First-principles data

With MACE-MPA-0 (machine-learned potential), we obtain for Ta3NbTi2C6 in C2 (P = 5 GPa) a mean atomic volume of 11 Å³ per atom.
Calculations on BiGaPAs in P3m1 with PET-OMat-S (machine-learned potential) yield a mean atomic volume of 29 Å³ per atom.